[DFT-PBEsol] In7P3As3Sb [R3m] (remark: without LO-TO splitting): highest phonon wavenumber at q = 0 (without LO–TO splitting) = 315 cm-1
[DFT-PBEsol] Sr2Ta2O7 [Cmcm], +1.12% shear strain between [100] and [001]: average electronic part of the relative permittivity = 4.518, long-wavelength index of refraction (isotropic average) = 2.126
[vdW-DF2] WMoRh6 [P-6m2]: electronic DOS in a window of about ±0.2 eV centered on the Fermi energy = 0.837 states/eV per atom
[GLLB-SC] Cs2SrMg2S4 [C2/m], +1.6% biaxial strain in the (001) plane, other dimensions held: theoretical bandgap energy = 5.53 eV
[r2SCAN+D3(BJ)] 2H-niobium diselenide, +3% biaxial strain in the (0001) plane: lowest zone-center optical phonon frequency (negative if imaginary) = 18.40 cm-1
[PET-OMat-S (machine-learned potential)] Lu3HfPd4 [Cm], -0.8% uniaxial strain along [001]: volume per atom = 20.4 A^3/atom
[DFT-PBEsol] SrPdMnSi2 [F222]: volume per atom = 17.6 A^3/atom
[DFT (r2SCAN)] NiAs-type titanium arsenide, +3% shear strain between [11-20] and [1-100]: average nearest-neighbor distance = 2.593 Å, d_min(Ti–first shell) = 2.593 Å, maximum first-shell Ti–neighbour separation r_max = 2.611 Å
[SCAN+rVV10] NaLiS [P4_2/mmc]: enthalpy of formation = -1.37 eV per atom
[evGW0@r2SCAN] CdCN2 (cadmium cyanamide) [R-3m], -1% biaxial strain in the (0001) plane: theoretical direct band gap = 4.152 eV
[BLYP] Ni6InSn5 [R32] (remark: doubtful: it includes the strain energy of another functional's geometry): ΔH_mix relative to NiSn (P63/mmc) and NiIn (P63/mmc) = -5.676 meV per atom
[PET-MAD-S 1.6 (machine-learned potential)] CaThF6 [Fm-3m]: lowest zone-center optical phonon frequency (negative if imaginary) = -40.80 cm-1